First-principles data

Crystal	Space group	Functional	Result
orthorhombic Tl2AgBr2Cl2	Pmm2, orthorhombic	r2SCAN+rVV10	atomic volume 31.9 Å3/atom
hexagonal TaCr2B6	P6/mmm, hexagonal	r2SCAN	atomic volume 8.4 Å3/atom
monoclinic Ba2IrS	P21/m, monoclinic	HSE06	theoretical E_g^SOC 0.00 eV
C10H7Br2NO3S	P-1	HSE06	theoretical minimum vertical gap between the valence and conduction bands 3.68 eV; theoretical E_g^SOC 3.56 eV